{"compound": "InGaAsSb", "space_group": "R3m", "system": "(11-20) surface, 6.6 Å thick film", "method": "PBEsol+D3", "remark": "doubtful: it includes the strain energy of another functional's geometry", "surface energy per unit area [J/m^2]": 0.6}
{"compound": "ScCu2AlO4", "space_group": "P2/m", "system": "Cu_Sc^0 center, 32-atom simulation cell, with respect to the elemental phases", "method": "GGA-PBE", "remark": "doubtful", "defect formation energy [eV]": 7.2}